[revTPSS] TaSbO5 in Pmmm: hole mass (harmonic mean over directions) = 1.413 m_e
[AM05] LaTeCl in P4/nmm, -3.6% uniaxial strain along [110], other dimensions held: hole mass (harmonic mean over directions) = 0.373 m_e
[GGA-PBEsol] cadmium scandium aluminum oxide CdScAlO4 in R3m (remark: doubtful): hole mass (harmonic mean over directions) = 1.873 m_e
[GGA-PBE] indium aluminum arsenide In2Al3As5 in C2: hole mass (harmonic mean over directions) = 0.164 m_e
[r²SCAN] barium zirconium titanium oxide Ba3ZrTi2O9 in Pmm2, (001) biaxial strain, ε = +2.4% (remark: doubtful): hole mass (harmonic mean over directions) = 1.337 m_e
[LDA] gallium aluminum nitride GaAl2N3 in P3m1, uniaxial [0001] strain of +3% (remark: doubtful): hole mass (harmonic mean over directions) = 0.564 m_e
[PW91] GaSBr, nanosheet: hole mass (harmonic mean over directions) = 0.448 m_e
[LDA] zirconium hafnium oxide ZrHfO4 in P-4m2, under an applied pressure of 6 GPa (remark: doubtful): hole mass (harmonic mean over directions) = 1.666 m_e
[GGA-PBEsol] TiSiC2 in P3m1, (0001) biaxial strain, ε = -1%: hole mass (harmonic mean over directions) = 0.702 m_e, energy relative to the unstrained cell = 2.940 meV/atom, mean in-plane stress, positive in tension = -4.062 GPa
[LDA] cubic SrTiO3 in Pm-3m, -1% biaxial strain in the (001) plane (remark: doubtful): hole mass (harmonic mean over directions) = 1.185 m_e
[GGA-PBEsol] gold gallium oxide AuGaO3 in C2/c (remark: doubtful): hole mass (harmonic mean over directions) = 1.095 m_e
[r²SCAN] gallium indium phosphide GaIn6P7 in R3m: hole mass (harmonic mean over directions) = 0.187 m_e
[optB88-vdW] CsRbClI in P4mm, (001) biaxial strain, ε = -3.6% (remark: doubtful): hole mass (harmonic mean over directions) = 1.140 m_e
[GGA-PBEsol] Ga7YP8 in P3m1: hole mass (harmonic mean over directions) = 0.328 m_e
[GGA-PBE] GeSiO4 in I-4m2, in the ZrSiO4 lattice (remark: doubtful): hole mass (harmonic mean over directions) = 5.091 m_e
[GGA-PBEsol] tungsten molybdenum oxide WMoO6 in P4/n, uniaxial [100] strain of +1% (remark: doubtful): hole mass (harmonic mean over directions) = 6.830 m_e